DFT results

| crystal | symmetry | case | method | result |
|---|---|---|---|---|
| B2 VRu | - | (110)-plane biaxial strain: -1.5% | PBEsol | lowest Γ-point phonon frequency excluding acoustic modes (imaginary reported as negative) 92.82 cm^-1 |
| ordered Hf$_{0.5}$Ti$_{0.5}$Ag | P4mm, No. 99 | - | PBEsol | lowest Γ-point phonon frequency excluding acoustic modes (imaginary reported as negative) 122.0 cm^-1; ρ$_{ab}$ (phonon-limited, 300 K) 14.59 μΩ·cm; 300 K lattice-scattering resistivity along c 21.39 μΩ·cm; dimensionless electron–phonon coupling λ$_{el}$-ph 0.243; electronic mean free path ℓ at room temperature 8.443 nm |